Simulation summary

| compound | space group | case | method | remark | specific surface energy [J m-2] | experiment |
|---|---|---|---|---|---|---|
| tetragonal In$_2$CuPd$_3$ | #123 | (110) slab, 4.6 Å thick film | HSE | doubtful: it includes the strain energy of another functional's geometry | 0.94 | - |
| tetragonal AlRu$_2$Ta$_3$ | #123 | (110) slab, 6.3 Å thick film | SevenNet-l3i5 (machine-learned potential) | - | 1.83 | - |
| rhombohedral InCu$_2$Ag$_2$ | #166 | (10-11) slab, 7.5 Å thick film | PET-OMat-S (machine-learned potential) | - | 0.52 | - |
| orthorhombic ordered GaAs$_{0.5}$Sb$_{0.5}$ | #31 | (100) slab, 8.3 Å thick film | r²SCAN | - | 0.58 | - |
| tetragonal Al$_3$Nb$_5$ | #140 | (101) slab, 4.5 Å thick film | r²SCAN+D3(BJ)-ATM | - | 2.35 | - |
| monoclinic PdPtSi$_2$ | #11 | (010) slab, 7.1 Å thick film | PET-MAD-S 1.6 (machine-learned potential) | - | 1.51 | - |
| orthorhombic ZnZr$_2$Si | #38 | (010) slab, 9.5 Å thick film | vdW-DF3-opt2 | doubtful: it includes the strain energy of another functional's geometry | 2.31 | - |
| Ti5NbIr6 | Immm | (010) surface, 10.5 Å film | HISS | doubtful: it includes the strain energy of another functional's geometry | 3.33 | - |
| CuZnOS | P3m1 | (11-20) surface, 8.3 Å film | MACE-MPA-0 (machine-learned potential) | - | 0.39 | - |
| orthorhombic ordered Cd$_{0.2}$Hg$_{0.8}$S$_{0.2}$Se$_{0.8}$ | #44 | (100) slab, 8.6 Å thick film | r²SCAN | - | 0.21 | - |
| VMoAs4 | Cm | (010) surface, 8.2 Å film | r²SCAN+SOC | doubtful: it includes the strain energy of another functional's geometry | 1.45 | - |
| monoclinic HfCs$_2$Cl$_4$Br$_2$ | #12 | (100) slab, 19.1 Å thick film | TM | doubtful: it includes the strain energy of another functional's geometry | 0.14 | - |
| orthorhombic AuCaSr$_2$ | #62 | (001) slab, 10.7 Å thick film | r²SCAN | - | 0.60 | - |
| rhombohedral Cd$_4$NaP$_3$ | #166 | (11-20) slab, 10.8 Å thick film | r²SCAN | - | 0.63 | - |
| monoclinic Al$_2$O$_3$ | #15 | (010) slab, 5.7 Å thick film | r²SCAN | - | 1.80 | Al2O3 (phase not stated): mean surface energy = 0.9 J/m² |
| tetragonal SnRhSr | #129 | (100) slab, 13.4 Å thick film | PET-OMAD-S (machine-learned potential) | - | 0.73 | - |
| monoclinic ordered In$_{0.2}$Al$_{0.8}$As$_{0.6}$Sb$_{0.4}$ | #8 | (010) slab, 6.3 Å thick film | BLYP+D3 | doubtful: it includes the strain energy of another functional's geometry | 0.80 | - |
| tetragonal GaIn$_2$P$_2$As | #119 | (100) slab, 4.1 Å thick film | HSEsol | doubtful: it includes the strain energy of another functional's geometry | 0.58 | - |
| cubic ZnCoY$_2$ | #225 | (110) slab, 12.0 Å thick film | r²SCAN | - | 1.20 | - |
| monoclinic ZnCdMgTe$_3$ | #8 | (010) slab, 8.9 Å thick film | HSE | - | 0.27 | - |
| trigonal Ni$_2$RhTe$_6$ | #162 | (11-20) slab, 13.4 Å thick film | GGA-PBEsol | - | 0.71 | - |
| monoclinic ordered Cd$_{0.25}$Zn$_{0.75}$S$_{0.75}$Se$_{0.25}$ | #8 | (010) slab, 3.9 Å thick film | GGA-PBEsol | - | 0.36 | - |
| ZnP2 | Pna21 | (100) surface, 13.8 Å film | r²SCAN+D3(BJ) | - | 0.80 | - |
| monoclinic Au$_6$HfMg$_5$ | #12 | (100) slab, 13.9 Å thick film | LDA | doubtful: it includes the strain energy of another functional's geometry | 1.00 | - |
| rhombohedral CdS | #160 | (11-20) slab, 4.1 Å thick film | GGA-PBEsol | - | 0.35 | - |
| trigonal Zn$_2$AgAu$_2$Sr | #164 | (11-20) slab, 4.5 Å thick film | GGA-PBEsol | - | 0.93 | - |
| monoclinic Al$_2$V$_5$ | #12 | (100) slab, 9.1 Å thick film | r²SCAN | - | 2.58 | - |
| cubic NpSe | #225 | (110) slab, 8.0 Å thick film | r²SCAN | doubtful: it includes the strain energy of another functional's geometry | 0.67 | - |
| ZrPtZnIn | F-43m | (110) surface, 4.6 Å film | GGA-PBEsol | - | 1.26 | - |
| monoclinic TlCsF$_2$ | #12 | (001) slab, 16.2 Å thick film | GGA-PBEsol | - | 0.18 | - |
| hexagonal SnPdZr | #194 | (11-20) slab, 9.3 Å thick film | GGA-PBEsol | - | 1.51 | - |
| AgInTe2 | Pna21 | (010) surface, 9.1 Å film | GGA-PBEsol | - | 0.26 | - |